Simulation summary

[DFT-r2SCAN] hexagonal lanthanum oxysulfide, +1.5% biaxial strain in the (0001) plane: minimum optical phonon frequency ω_min at the Γ point (imaginary modes negative) = 101.9 cm⁻¹